Crystal  System  Theory  Remark  0 K thermochemical threshold energy [eV]
gas-phase dissociative ionization e⁻ + MeSH → CH2SH⁺ + H + 2 e⁻  parent molecule: methanethiol  PBE0-D3(BJ)//ωB97X-D3(BJ)  not checked against measurements  11.55